Relaxed structures from a DFT study of an extra F atom in amorphous Ta50N32O18

They can include metastable forms, forms that only their symmetry keeps from distorting, and reference structures, such as a clean host or a free molecule. Many lattices were held, and may come from another functional. Learned potentials proposed many of the starting structures, and made any amorphous part.

A cell of the glass with one added F atom (1 F, 36 N, 20 O and 56 Ta atoms), relaxed in r2SCAN:
113
Lattice="11.033 0.027 0.0699 0.0277 11.1666 0.1442 0.0723 0.1456 11.45" pbc="T T T"
Ta 6.174 3.768 0.343
Ta 8.221 1.686 0.416
N 5.407 5.734 0.384
Ta 5.407 0.558 0.541
N 4.64 2.491 0.625
N 1.968 1.536 0.732
Ta 5.348 8.945 0.659
O 8.42 6.364 0.805
N 10.99 5.162 0.887
Ta 9.062 4.338 1.059
Ta 0.065 9.555 1.057
N 9.086 10.915 1.146
N 10.055 2.48 1.168
N 1.961 7.027 1.168
N 3.778 10.528 1.473
Ta 0.98 3.279 1.608
Ta 3.71 6.047 1.647
N 2.833 4.198 1.898
Ta 6.824 6.005 1.942
O 10.297 7.846 1.9
N 6.683 8.3 2.123
Ta 2.725 8.722 2.154
Ta 1.818 0.315 2.374
Ta 7.403 10.292 2.391
N 5.884 4.067 2.5
Ta 9.843 0.848 2.594
Ta 4.209 2.762 2.712
Ta 0.706 6.249 2.657
Ta 7.326 2.625 2.903
N 8.412 4.761 2.92
N 0.093 10.337 2.966
N 5.134 6.416 3.227
N 0.504 4.33 3.339
Ta 4.732 10.983 3.346
N 5.865 1.473 3.534
O 4.207 8.895 3.604
Ta 9.956 8.793 3.764
O 8.96 2.154 4.009
Ta 2.461 4.329 4.123
Ta 6.369 7.929 4.145
N 10.482 6.779 4.247
N 6.591 10.08 4.3
Ta 3.481 7 4.404
Ta 5.423 4.748 4.477
Ta 8.722 5.833 4.541
Ta 10.908 2.756 4.567
O 8.294 7.919 4.62
Ta 2.632 1.449 4.869
Ta 8.352 0.18 5.007
O 6.903 3.435 4.979
Ta 0.485 10.761 4.953
O 6.824 6.083 5.277
N 4.23 0.152 5.352
Ta 0.869 7.747 5.414
Ta 3.168 9.507 5.402
Ta 5.574 1.837 5.524
N 9.593 4.399 5.609
N 3.699 5.274 5.621
N 1.624 3.169 5.668
N 4.917 8.227 5.862
Ta 8.456 2.773 6.291
Ta 5.869 10.146 6.302
N 1.529 0.638 6.643
Ta 9.685 9.401 6.718
Ta 3.391 3.517 6.908
Ta 0.111 4.079 6.913
N 2.459 8.21 6.88
N 7.742 9.913 6.876
Ta 10.479 1.032 7.019
O 5.423 3.221 7.019
N 0.495 6.275 6.96
Ta 2.487 6.106 7.289
Ta 3.587 0.462 7.436
O 8.85 7.588 7.392
N 5.716 0.575 7.616
Ta 1.375 9.845 7.556
Ta 4.386 8.254 7.916
Ta 7.818 0.377 8.048
F 4.28 5.037 8.084
N 7.692 2.594 8.191
N 1.82 4.203 8.174
Ta 10.57 7.373 8.431
Ta 1.549 2.046 8.549
Ta 7.337 8.497 8.575
N 3.651 2.263 8.748
Ta 5.758 2.273 8.869
O 10.314 4.761 8.886
N 5.819 7.123 8.856
N 10.72 1.222 9.1
Ta 9.535 2.929 9.078
N 3.116 6.985 9.073
O 2.257 11.092 9.087
O 0.816 8.754 9.234
Ta 10.304 10.341 9.41
Ta 5.464 10.517 9.589
O 9.173 7.027 9.79
O 5.642 4.079 9.873
Ta 4.664 5.952 9.929
Ta 0.947 4.456 10.107
O 0.685 6.588 10.093
N 6.857 0.903 10.16
O 3.884 9.305 10.315
O 2.951 4.657 10.538
N 6.67 8.939 10.493
Ta 3.138 2.668 10.788
Ta 2.273 7.939 10.772
O 8.163 3.735 10.864
Ta 8.021 10.416 10.949
O 0.61 10.832 10.911
Ta 0.211 1.701 10.987
O 9.738 9.086 11.093
Ta 2.696 10.833 11.151
Ta 10.213 7.103 11.452

A cell of the glass with one added F atom (1 F, 36 N, 20 O and 56 Ta atoms), relaxed in r2SCAN:
113
Lattice="11.033 0.027 0.0699 0.0277 11.1666 0.1442 0.0723 0.1456 11.45" pbc="T T T"
Ta 6.182 3.799 0.31
N 5.395 5.71 0.338
Ta 8.253 1.688 0.377
Ta 5.43 0.581 0.522
N 4.655 2.509 0.615
Ta 5.351 8.973 0.613
N 1.997 1.557 0.713
O 8.442 6.37 0.789
N 11.006 5.179 0.876
Ta 9.091 4.339 1.012
Ta 0.074 9.57 1.037
N 10.082 2.488 1.145
N 9.125 10.922 1.114
N 1.994 7.035 1.157
N 3.787 10.551 1.457
Ta 0.997 3.28 1.601
Ta 3.745 6.044 1.64
N 2.843 4.208 1.901
O 10.308 7.863 1.882
Ta 6.861 5.996 1.954
N 6.699 8.322 2.06
Ta 2.747 8.732 2.137
Ta 1.844 0.327 2.355
Ta 7.439 10.329 2.353
N 5.912 4.087 2.459
Ta 9.877 0.858 2.566
Ta 0.727 6.251 2.622
Ta 4.23 2.78 2.717
Ta 7.354 2.64 2.864
N 8.46 4.748 2.872
N 0.109 10.332 2.95
N 5.148 6.439 3.218
N 0.522 4.338 3.325
Ta 4.751 11.015 3.319
N 5.895 1.492 3.504
O 4.243 8.927 3.561
Ta 9.949 8.8 3.77
O 8.98 2.162 3.976
Ta 6.389 8.02 4.039
Ta 2.475 4.346 4.114
N 10.488 6.762 4.221
N 6.62 10.123 4.254
Ta 5.412 4.721 4.408
Ta 3.534 7.03 4.42
Ta 10.928 2.753 4.544
Ta 8.776 5.837 4.488
O 8.251 7.871 4.648
Ta 2.651 1.47 4.862
O 6.912 3.452 4.933
Ta 0.514 10.769 4.924
Ta 8.393 0.191 4.988
N 4.258 0.169 5.33
Ta 0.874 7.748 5.387
Ta 3.195 9.537 5.357
Ta 5.584 1.855 5.499
N 9.598 4.399 5.582
N 3.711 5.29 5.591
F 6.906 5.948 5.584
N 1.649 3.198 5.661
N 4.986 8.244 5.806
Ta 8.469 2.773 6.261
Ta 5.905 10.163 6.267
N 1.562 0.637 6.63
Ta 9.721 9.395 6.69
N 2.512 8.18 6.782
N 7.777 9.916 6.841
Ta 3.467 3.57 6.941
Ta 0.109 4.084 6.897
N 0.533 6.266 6.946
Ta 10.513 1.036 6.987
O 5.499 3.228 7.01
Ta 2.554 6.101 7.32
Ta 3.621 0.457 7.423
O 8.881 7.591 7.371
Ta 1.411 9.834 7.522
N 5.748 0.568 7.593
Ta 4.438 8.274 7.851
Ta 7.848 0.376 8.021
O 4.173 5.029 8.114
N 7.722 2.579 8.167
N 1.791 4.176 8.166
Ta 10.606 7.368 8.403
Ta 1.571 2.044 8.517
Ta 7.377 8.501 8.546
N 3.673 2.254 8.739
Ta 5.785 2.271 8.839
N 5.868 7.142 8.782
O 10.316 4.772 8.862
Ta 9.551 2.93 9.046
N 10.742 1.226 9.072
N 3.142 7.081 9.059
O 2.28 11.084 9.065
O 0.844 8.76 9.207
Ta 10.337 10.348 9.378
Ta 5.494 10.523 9.564
O 5.675 4.041 9.844
Ta 4.675 5.942 9.779
O 9.192 7.047 9.765
N 6.879 0.912 10.142
Ta 0.958 4.471 10.08
O 0.705 6.601 10.083
O 3.916 9.331 10.338
N 6.693 8.939 10.465
O 2.929 4.67 10.563
Ta 3.17 2.684 10.763
O 8.171 3.735 10.834
Ta 2.286 7.977 10.772
Ta 8.043 10.417 10.921
O 0.623 10.852 10.893
Ta 0.248 1.729 10.956
O 9.759 9.098 11.063
Ta 2.713 10.855 11.131
Ta 10.225 7.122 11.428
